ordered Cs₀.₅Rb₀.₅H [P4/mmm] by LDA → V/N 27 Å^3/atom
anatase (titanium dioxide), at 3 GPa by GFN1-xTB (tight binding) → minimum optical phonon frequency ω_min at the Γ point (imaginary modes negative) -42.78 cm-1
Al₂TaTi [P4/mmm] by LDA → minimum optical phonon frequency ω_min at the Γ point (imaginary modes negative) 133.0 cm-1
TaSiC2 [P-4m2] by vdW-DF-cx → D(E) averaged from about 0.2 eV below to about 0.2 eV above E_F 0.242 states/eV per atom
ordered Cd₀.₅Zn₀.₅S [P4̄m2], +1.2% biaxial strain in the (001) plane by Stillinger-Weber (force field) → V/N 22 Å^3/atom
CrB-type CaSi [Cmcm], at 6 GPa by LDA → D(E) averaged from about 0.2 eV below to about 0.2 eV above E_F 0.458 states/eV per atom
2H-copper scandium oxide by HSE06 → calculated band gap 3.7 eV; vs expt.: CuScO2 (phase not stated): band gap = 3.5 eV
2H-MoSSe [P6₃mc] by HSE06@PBE → calculated min. direct gap 2.039 eV
WMoC [R3m] by SevenNet-l3i5 (machine-learned potential) → formation energy per atom -0.1 eV per atom
lead bromochloride [P4/nmm] by r²SCAN (remark: doubtful) → directionally averaged hole effective mass (harmonic mean) 0.706 m_0
rock-salt hafnium carbide, -1% biaxial strain in the (110) plane by r²SCAN → V/N 12 Å^3/atom
CuAgIrRu [P3m1] by r²SCAN → bulk modulus B_0 205 GPa